Computed values

| Formula | Space group | Case | Theory | Remark | Surface energy [J/m2] |
|---|---|---|---|---|---|
| Al$_2$PSb | P3m1 | (11-20)-oriented surface, 8.2 Å thick layer | WC | doubtful: it includes the strain energy of another functional's geometry | 0.57 |
| fcc hafnium | - | (1 1 0)-oriented surface, 14.0 Å thick layer | PBEsol | - | 1.94 |